First-principles data

Q: What does r2SCAN+rVV10 give for Cu3InSb2 (Cmcm)?
A: The density is 8.15 g/cm³, the energy above competing phases is 59 meV/atom, the cohesive energy is 3.45 eV/atom and the states at Fermi level is 0.29 per eV per atom.

Q: What does r2SCAN+U give for Ni$_4$BaO$_8$ (R-3m, rhombohedral)?
A: The density is 4.68 g/cm³ and the energy above competing phases is 48 meV/atom.

Task: estimate the r²SCAN result for Pd$_3$EuB (Pm-3m, cubic).
Answer: density 9.81 g/cm³, energy above competing phases 134 meV/atom, cohesive energy 4.65 eV/atom and states at Fermi level 1.06 per eV per atom

Task: estimate the r²SCAN result for Sc3Ag4Al4 (Immm).
Answer: density 5.54 g/cm³, energy above competing phases 36 meV/atom, cohesive energy 3.79 eV/atom and states at Fermi level 0.51 per eV per atom

Q: What does HSE06+D3 give for Hg$_4$TeSe$_3$ (Pmm2, orthorhombic)?
A: The density is 8.22 g/cm³ and the energy above competing phases is 8 meV/atom.

Task: estimate the r2SCAN+rVV10 result for WSn$_3$O$_6$ (C2/c, monoclinic).
Answer: density 6.50 g/cm³, energy above competing phases 35 meV/atom and cohesive energy 5.39 eV/atom

Q: What does r²SCAN give for Mo$_{12}$Zn$_7$Cu$_8$O$_{48}$ (P1, triclinic)?
A: The density is 5.06 g/cm³, the energy above competing phases is 10 meV/atom, the cohesive energy is 5.03 eV/atom and the states at Fermi level is 0.14 per eV per atom.

Q: What does r2SCAN+U give for RuHf$_7$Cr$_8$F$_{48}$ (P-1, triclinic)?
A: The density is 4.76 g/cm³, the energy above competing phases is 114 meV/atom and the states at Fermi level is 0.24 per eV per atom.

Task: estimate the r²SCAN result for RbNb3O8 (P21/m).
Answer: density 4.31 g/cm³, energy above competing phases 63 meV/atom and cohesive energy 6.35 eV/atom

Q: What does r2SCAN+U+rVV10 give for Sn$_2$MnI$_6$ (P-31m, trigonal)?
A: The density is 5.01 g/cm³ and the energy above competing phases is 10 meV/atom.

Q: What does r²SCAN give for Au$_4$Pd$_4$Zr (I4/mmm, tetragonal)?
A: The density is 14.52 g/cm³, the energy above competing phases is -13 meV/atom, the cohesive energy is 4.42 eV/atom and the states at Fermi level is 0.21 per eV per atom.

Q: What does GGA-PBEsol give for IrLa$_2$O$_6$ (P2$_1$/c, monoclinic)?
A: The density is 7.33 g/cm³ and the energy above competing phases is -15 meV/atom.

Task: estimate the r²SCAN result for ErFe3Ge2 (P6/mmm).
Answer: density 8.76 g/cm³, energy above competing phases 84 meV/atom and states at Fermi level 0.23 per eV per atom

Task: estimate the r2SCAN+rVV10 result for SiSe2 (I-42d).
Answer: density 4.03 g/cm³, energy above competing phases -500 meV/atom and cohesive energy 3.91 eV/atom
Measurements on SiSe2 (phase not stated) find a density of 3.665 g/cm³ and a cohesive energy of 3.61 eV per atom (heats of formation).

Q: What does r2SCAN+rVV10 give for Cd$_2$PCl$_2$ (P2$_1$/c, monoclinic)?
A: The density is 4.56 g/cm³, the energy above competing phases is 5 meV/atom and the cohesive energy is 2.69 eV/atom.

Task: estimate the r²SCAN result for CoCuLi$_2$O$_4$ (P2/m, monoclinic).
Answer: density 5.04 g/cm³, energy above competing phases 12 meV/atom and cohesive energy 4.40 eV/atom

Q: What does r²SCAN give for MoTa$_7$Ba$_8$O$_{16}$N$_8$ (P4mm, tetragonal)?
A: The density is 8.25 g/cm³, the energy above competing phases is 51 meV/atom and the cohesive energy is 6.58 eV/atom.

Task: estimate the r2SCANh result for TiZn$_8$Mg$_{18}$O$_{27}$ (R-3m, rhombohedral).
Answer: density 4.71 g/cm³ and energy above competing phases 78 meV/atom

Task: estimate the r2SCAN+rVV10 result for ScSiI (P-3m1).
Answer: density 4.49 g/cm³, energy above competing phases 52 meV/atom, cohesive energy 4.48 eV/atom and states at Fermi level 0.30 per eV per atom

Q: What does r²SCAN give for ZnNaKP$_2$O$_7$ (P2$_1$/c, monoclinic)?
A: The density is 2.96 g/cm³, the energy above competing phases is -3 meV/atom and the cohesive energy is 4.87 eV/atom.

Task: estimate the r²SCAN result for Ca48MnGe7O64 (Fm-3m).
Answer: density 3.51 g/cm³, energy above competing phases 65 meV/atom and cohesive energy 5.56 eV/atom

Task: estimate the r2SCAN+rVV10 result for Cr$_2$VC$_2$ (Cmcm, orthorhombic) (spin-restricted).
Answer: density 6.56 g/cm³, cohesive energy 5.72 eV/atom and states at Fermi level 0.69 per eV per atom

Q: What does r2SCAN+U give for Mn$_7$Ba$_{24}$SiO$_{40}$ (I-4m2, tetragonal)?
A: The density is 5.81 g/cm³ and the energy above competing phases is 45 meV/atom.

Q: What does r²SCAN give for inverse Heusler CoFe$_2$Si?
A: The density is 7.67 g/cm³, the energy above competing phases is 13 meV/atom, the cohesive energy is 4.99 eV/atom and the states at Fermi level is 0.55 per eV per atom.

Task: estimate the r²SCAN result for OsK$_4$O$_4$ (C2/m, monoclinic).
Answer: density 3.99 g/cm³, energy above competing phases 11 meV/atom and cohesive energy 4.01 eV/atom

Q: What does vdW-DF3-opt2 give for SnRb$_2$As$_2$Se$_6$ (P-3, trigonal)?
A: The density is 4.52 g/cm³ and the energy above competing phases is -2 meV/atom.

Task: estimate the r2SCAN+U result for pyrophanite (MnTiO3) (R-3).
Answer: density 4.59 g/cm³ and energy above competing phases -32 meV/atom
Measurements on it find a density of 4.55 g/cm³.

Q: What does r²SCAN give for 1T-ZrS$_2$?
A: The density is 3.58 g/cm³, the energy above competing phases is -62 meV/atom and the cohesive energy is 5.66 eV/atom.
When it is measured, the density is 3.87 g/cm³ (C6 (CdI2 type), 298 K) and the cohesive energy is 5.98 eV per atom (heats of formation).

Q: What does r2SCAN+rVV10 give for Ti$_6$Ge$_5$ (Ibam, orthorhombic)?
A: The density is 6.24 g/cm³, the energy above competing phases is 13 meV/atom, the cohesive energy is 5.27 eV/atom and the states at Fermi level is 0.85 per eV per atom.

Q: What does r²SCAN give for Pd$_3$LaP$_2$ (C2/m, monoclinic)?
A: The density is 8.31 g/cm³, the energy above competing phases is 20 meV/atom, the cohesive energy is 4.83 eV/atom and the states at Fermi level is 0.42 per eV per atom.

Task: estimate the r2SCAN+rVV10 result for CuGeSbTe (R3m).
Answer: density 5.98 g/cm³, energy above competing phases 41 meV/atom, cohesive energy 3.39 eV/atom and states at Fermi level 0.17 per eV per atom

Q: What does r²SCAN give for AlSrSi$_5$O$_2$N$_7$ (P1, triclinic)?
A: The density is 3.27 g/cm³, the energy above competing phases is 21 meV/atom and the cohesive energy is 5.99 eV/atom.